Computed values

Calculations on tetragonal RhPt₅Zr₄Y₂ [I4/mmm, tetragonal] with PET-MAD-S 1.6 (machine-learned potential) yield a bulk modulus K of 121 GPa.